Calculated properties

| compound | space group | functional | atomic volume [Å³ per atom] |
|---|---|---|---|
| Ni2Pt4Si3 | No. 38 | PBEsol | 13.5 |